Within r²SCAN+rVV10, AgAl (space group P21/m) is found to have a near-Fermi-level density of states (DOS, window half-width ≈ 0.4 eV) of 0.219 states/eV per atom. The point defect La_{V} in scheelite-type YVO4 (space group I41/a) (1 of 4 replaced) was studied in r²SCAN0 (remark: doubtful), where its calculated maximum gap around the Fermi energy equals 3.127 eV. In experiments on undoped YVO4 (I41/amd), the band gap is 3.5 eV.